Simulation summary

an extra Si atom in amorphous W39Si23N38, relaxed from the largest voids, mean over sites
functional: RPBE on r²SCAN geometries
remark: the same calculation in r2SCAN missed its lab check; a learned potential made the glass; the glass settled further at some sites; single hops understate the barrier to diffusion
minimum migration energy for one hop: 1.36 eV
solution energy at the saddle point of the lowest-barrier hop, relative to bulk Si: 1.29 eV